DFT results

AlZn$_{4}$Zr$_{5}$ (P4/mmm, no. 123) by HSE06 (remark: doubtful: it relaxed to a cell whose proportions differ from the given one's by over 8%) → energy of formation -0.3 eV per atom